Simulation summary

Within PBE0-D3(BJ)//ωB97X-D3(BJ), the gas-phase dissociative ionization e⁻ + GaMe(Me-amd) → Ga(Me-amd)⁺ + CH3 + 2 e⁻ (Me-amd: N,N'-dimethylacetamidinato) (remark: not checked against measurements) is found to have a thermochemical threshold energy at 0 K of 8.52 eV.